DFT results

Pd2Pt2Cu in R-3m by r2SCAN meta-GGA => enthalpy of formation 0.00 eV atom⁻¹
Sn3Sc10Te3 in P-62m by r2SCAN meta-GGA => enthalpy of formation -0.86 eV atom⁻¹
PtSr3I3 in P21/m by r2SCAN+rVV10 => enthalpy of formation -1.50 eV atom⁻¹
Ru2CaGeP in I4mm by r2SCAN meta-GGA => enthalpy of formation -0.83 eV atom⁻¹
CrMoP in P-62m by r2SCAN meta-GGA => enthalpy of formation -0.39 eV atom⁻¹
Hg2TeI in Ima2 by r2SCAN+rVV10 => enthalpy of formation -0.16 eV atom⁻¹
Al9Ni2Ca in P6/mmm by r2SCAN meta-GGA => enthalpy of formation -0.36 eV atom⁻¹
YbLaSe3 in Cmcm by r2SCAN+rVV10 => enthalpy of formation -2.13 eV atom⁻¹
Ta2TiSe4S2 in P3m1 by r2SCAN+rVV10 => enthalpy of formation -1.06 eV atom⁻¹
Sr3CoNbO7 in Aea2 by r2SCAN+U => enthalpy of formation -2.83 eV atom⁻¹
C22H24O6S2 in P-1 by r2SCAN+rVV10 => enthalpy of formation -0.23 eV atom⁻¹
Sm5Pt2O12 in C2/m by r2SCAN meta-GGA => enthalpy of formation -2.74 eV atom⁻¹
Zn4MnHf in F-43m by r2SCAN meta-GGA => enthalpy of formation -0.15 eV atom⁻¹
Zr3NiPdAuZn3 in P-6 by r2SCAN meta-GGA => enthalpy of formation -0.53 eV atom⁻¹
AgAsSe in Pnma by r2SCAN+rVV10 => enthalpy of formation -0.06 eV atom⁻¹
lithium iodide in P63/mmc by r2SCAN+rVV10 => enthalpy of formation -1.36 eV atom⁻¹; vs experiment: LiI (cubic, Fm-3m): formation enthalpy = -270.3 kJ/mol (298 K)
In12ScSr3 in P4/mmm by r2SCAN meta-GGA => enthalpy of formation -0.38 eV atom⁻¹
Sc3O3Se in R-3 by r2SCAN meta-GGA => enthalpy of formation -3.18 eV atom⁻¹
GaAuY in P63/mmc by r2SCAN meta-GGA => enthalpy of formation -0.89 eV atom⁻¹
SnLuLi in P63mc by r2SCAN meta-GGA => enthalpy of formation -0.67 eV atom⁻¹
MoNaK2O3F3 in P42nm by r2SCAN meta-GGA => enthalpy of formation -2.60 eV atom⁻¹
Al3Zn4Y2 in Cmce by r2SCAN meta-GGA => enthalpy of formation -0.37 eV atom⁻¹
VRbFrS3 in C2/m by r2SCAN+rVV10 => enthalpy of formation -1.39 eV atom⁻¹
Ir5TaTi6 in Cmmm by r2SCAN meta-GGA => enthalpy of formation -0.83 eV atom⁻¹
C2H18MnN2O12S2 in P-1 by r2SCAN+U+rVV10 => enthalpy of formation -1.02 eV atom⁻¹
Ni3P2Se8 in P-3m1 by r2SCAN+rVV10 => enthalpy of formation -0.18 eV atom⁻¹
GaAgRhLa2 in P21/m by r2SCAN meta-GGA => enthalpy of formation -0.59 eV atom⁻¹
Cs2GeCl6 in Fm-3m by r2SCAN+rVV10 => enthalpy of formation -1.74 eV atom⁻¹; vs experiment: formation enthalpy = -1451 kJ/mol (single crystal, 298 K)
Ga4AuAg4 in I4/mmm by r2SCAN meta-GGA => enthalpy of formation 0.02 eV atom⁻¹
Pu3InK4O12 in P-1 by r2SCAN+U => enthalpy of formation -2.47 eV atom⁻¹
ScAg2Al in P63/mmc by r2SCAN meta-GGA => enthalpy of formation -0.27 eV atom⁻¹
U3Pb2Se8 in C2/m by r2SCAN+rVV10 => enthalpy of formation -1.17 eV atom⁻¹